Computed values

Within PBEsol+DMFT, tetragonal AuCoBa2N (P4/mmm, #123) (biaxially strained by +1% in the (001) plane) is found to have a calculated bandgap of 0.00 eV.